DFT results

Calculations on usovite-type V2MnCaBa2F14 with r2SCAN+U yield a field gradient Vzz (Ba) of 5.12 ×10²¹ V/m², a field gradient's asymmetry (Ba) of 0.43, a quadrupole coupling size (Ba) of 29.2 MHz, a highest NQR line (Ba) of 15.0 MHz, a field gradient Vzz (Ca) of -3.18 ×10²¹ V/m² and a field gradient's asymmetry (Ca) of 0.91.